r2SCAN+rVV10 run on bare Cu(111), O atom (bonded to C and Ti, and to Cu of the surface; one of 3 alike) of intact adsorbed Ti(OiPr)4, coverage 0.67 per nm² finished: bonded O–C distance = 1.44 Å, bonded O–Ti distance = 1.84 Å, adsorbate–surface O–Cu bond length = 2.22 Å, height above the topmost non-hydrogen atom of the adsorbate-free surface = 2.3 Å
r2SCAN+rVV10 run on amorphous Al2O3 with 7.2 F per nm², O atom (bonded to C, and to Al of the surface) of intact adsorbed W(CO)6, coverage 0.90 per nm² (remark: one small patch, and a learned potential made the glass; the surface is metastable, as it has a lower form) finished: bonded O–C distance = 1.17 Å, adsorbate–surface O–Al bond length = 2.05 Å, height above the topmost non-hydrogen atom of the adsorbate-free surface = 0.1 Å
r2SCAN+rVV10 run on clean AlN(10-10) slab, O atom (in C6O5W; bonded to C; 5.1 Å above the adsorbate-free surface's top heavy atom) of reacted W(CO)6 (split into C6O5W (on Al and N) and O (on Al)), coverage 1.08 per nm² (remark: other products may be lower) finished: bonded O–C distance = 1.14 Å
r2SCAN+rVV10 run on hydroxylated monoclinic HfO2(-111), with 2.3 terminal OH and 2.3 bridging OH per nm², O atom (in COS; bonded to C, and to Hf of the surface; accepting an H bond from O) of reacted COS (turned into CHO2S (with OH from the slab, on Hf)), coverage 0.76 per nm² (remark: other products may be lower) finished: bonded O–C distance = 1.25 Å, adsorbate–surface O–Hf bond length = 2.21 Å, H···acceptor distance of the hydrogen bond accepted from O = 2.05 Å, height above the topmost non-hydrogen atom of the adsorbate-free surface = 0.1 Å
r2SCAN+rVV10 run on hydroxylated anatase TiO2(001), with 4.7 terminal OH per nm², O atom (in C4H10AlO; bonded to C and Al; accepting an H bond from O) of the adsorbed product of the step O-H* + AlMe2(OiPr) → O-AlMe(OiPr)* + CH4, coverage 0.78 per nm² (remark: the real surface's full reconstruction is left out; the product may have lower forms) finished: bonded O–C distance = 1.45 Å, bonded O–Al distance = 1.77 Å, H···acceptor distance of the hydrogen bond accepted from O = 1.33 Å, height above the topmost non-hydrogen atom of the adsorbate-free surface = 1.3 Å
PBEsol at r2SCAN's lattice run on 4H-CSi, defect pair of a Ti-for-Si substitution and the O interstitial, 4H polytype, charge +1, Cs symmetry finished: O–C bond length at the defect = 1.374 Å
r2SCAN+rVV10 run on adsorbate-free Pt(111), O atom (in CO; bonded to C) of the adsorbed product of the step CCTBA → CO* + C11H10Co2O5* (CCTBA dissociates at its Co-C bond), coverage 0.94 per nm² (remark: the program warned about the relaxation's electronic state; the product may have lower forms) finished: bonded O–C distance = 1.18 Å, height above the topmost non-hydrogen atom of the adsorbate-free surface = 2.6 Å
r2SCAN+rVV10 run on (2×2) adatom and rest-atom reconstruction of bare Si(111), O atom (bonded to C, and to Si of the surface; accepting an H bond from O) of intact adsorbed acetylacetone (enol), coverage 0.65 per nm² (remark: the real surface's full reconstruction is left out; at best metastable, as a reacted form is lower) finished: bonded O–C distance = 1.39 Å, adsorbate–surface O–Si bond length = 1.71 Å, H···acceptor distance of the hydrogen bond accepted from O = 1.95 Å, height above the topmost non-hydrogen atom of the adsorbate-free surface = 1.6 Å